GaNO4(100) surface (I-4, no. 82), 6.8 Å film by DFT (PBE) (remark: doubtful: it includes the strain energy of another functional's geometry) -> surface energy γ -0.2 J/m2
PdNi2 intermetallic (P-3m1, no. 164), (11-20) face, 3.9 Å film by DFT (PBEsol) -> surface energy γ 2.2 J/m2
L10 NiFe(101) surface, 12.3 Å film by SevenNet-0 (machine-learned potential) -> surface energy γ 1.8 J/m2
Zr2Au intermetallic (I4/mmm, no. 139), (100) face, 5.0 Å film by r²SCAN+rVV10 (remark: doubtful: it includes the strain energy of another functional's geometry) -> surface energy γ 2.1 J/m2